Computed values

formula & symmetry & case & functional & remark & result \\
\hline
hexagonal ZnCd$_{2}$S$_{3}$(10$\bar{1}$0) surface & P6$_{3}$mc, No. 186 & thickness t = 3.5 Å & r2SCAN & - & ionization energy 5.9 eV \\
rhombohedral GeSi$_{6}$C(11$\bar{2}$0) surface & R3m, No. 160 & thickness t = 3.7 Å & PET-OMat-S (machine-learned potential) & - & surface energy 0.9 J/m2 \\
monoclinic MoSc$_{5}$N$_{6}$ & C2/m, No. 12 & O$_\text{N}$ (site 2 of 2), 1 of 18 replaced & PBEsol+DMFT & - & largest lasting moment of a d shell in the paramagnet 1.028 μB; largest instantaneous moment of a d shell 1.947 μB \\
cubic AlRh$_{7}$ & Fm$\bar{3}$m, No. 225 & Au$_\text{Rh}$ (next to 2 Al and 10 Rh), 1 of 28 replaced & PBEsol & doubtful & substitution energy 0.6 eV \\
MAX-phase AlTi$_{2}$N & - & Pb$_\text{Ti}$, 1 of 16 replaced & r2SCAN & - & density of states within about 0.4 eV of the Fermi level 0.419 states/eV per atom \\
monoclinic CuAgS$_{6}$ & C2/m, No. 12 & 2D slab, 2L & LDA & - & work function 5.2 eV \\
orthorhombic Ga$_{4}$Ni$_{8}$TaZrSc$_{2}$ & Imm2, No. 44 & - & PET-OMat-S (machine-learned potential) & - & volume 14 Å³/atom \\
trigonal Al$_{5}$InP$_{3}$Sb$_{3}$ & P3m1, No. 156 & Cd$_\text{In}$, 1 of 4 replaced & PET-OMat-S+D3(BJ) (machine-learned potential) & - & substitution energy 0.0 eV \\
PbRu2TiO6 & R3 & Bi substituting for Pb, 1 in 4 & HSE06 & doubtful: it includes the strain energy of another functional's geometry & substitution energy -0.7 eV \\
Ti3Fe3As2P & P-6 & - & PBEsol+DMFT & - & largest lasting moment of a d shell in the paramagnet 0.465 μB; largest instantaneous moment of a d shell 1.780 μB; mass enhancement of the quasiparticles 1.473 \\
Al$_{2}$GaN$_{3}$ & - & (010) thin film, approx. thickness: 14 Å, orientation: {110} (parent cubic basis), substitution: In for outermost Al & r2SCAN & - & ionization energy 5.4 eV \\
monoclinic TiZrSe$_{4}$ & P2/m, No. 10 & Ta$_\text{Zr}$, 1 of 4 replaced & r2SCAN+D3(BJ) & - & density of states within about 0.4 eV of the Fermi level 0.354 states/eV per atom \\
rhombohedral SnPbTe$_{2}$(11$\bar{2}$0) surface & R3m, No. 160 & thickness t = 4.4 Å & HSE06 & - & calculated smallest direct gap 1.308 eV \\
hexagonal Ca$_{3}$N & P6$_{3}$/mcm, No. 193 & neutral H$_\text{i}$, 24-site supercell, μ_Ca at the Ca-rich limit & LDA & doubtful: it includes the strain energy of another functional's geometry & formation energy -0.7 eV \\
Hf2Zr2NbS10 & P3m1 & Se substituting for S (site 4 of 10), 1 in 30 & PET-OMat-S (machine-learned potential) & doubtful: it includes the strain energy of another functional's geometry & substitution energy 0.4 eV \\
monoclinic LiSbS(010) surface & P2$_{1}$/m, No. 11 & thickness t = 6.5 Å & HISS+SOC & doubtful: it includes the strain energy of another functional's geometry & surface energy 0.5 J/m2 \\
tetragonal NbTa$_{2}$O$_{6}$ & P4$_{2}$/mnm, No. 136 & - & PBEsol & - & formation energy -2.7 eV/atom \\
TiMoSi4 & C2/m & (110) surface, 10.1 Å film & rev-vdW-DF2 & - & work function 4.1 eV \\
trigonal Ti$_{6}$N$_{2}$O & P$\bar{3}$1m, No. 162 & neutral Ti$_\text{i}$, 27-site supercell & optB86b-vdW & - & density of states within about 0.4 eV of the Fermi level 0.698 states/eV per atom \\
orthorhombic Cu$_{3}$Pd$_{3}$Mg$_{2}$ & Pmmm, No. 47 & Li$_\text{Cu}$ (next to 4 Cu, 4 Mg and 4 Pd), 1 of 12 replaced & HSE06 & doubtful: it includes the strain energy of another functional's geometry & substitution energy -0.2 eV \\
C2 Mn1 O6 & R-3 & atomically thin sheet, 2 layers & r2SCAN & - & ionization energy 8.1 eV \\
TiTa5Al2C4 & P-3m1 & Si substituting for C (next to 3 Ta and 3 Ti), 25% Si & LDA & - & density of states within about 0.4 eV of the Fermi level 0.387 states/eV per atom \\
orthorhombic AlY$_{3}$Se$_{2}$ & Immm, No. 71 & - & PET-MAD-S 1.6 (machine-learned potential) & - & volume 26 Å³/atom \\
tetragonal Co$_{4}$YBaP$_{4}$(101) surface & P4/mmm, No. 123 & thickness t = 7.0 Å & HSE06 & - & density of states within about 0.2 eV of the Fermi level 0.215 states/eV per atom \\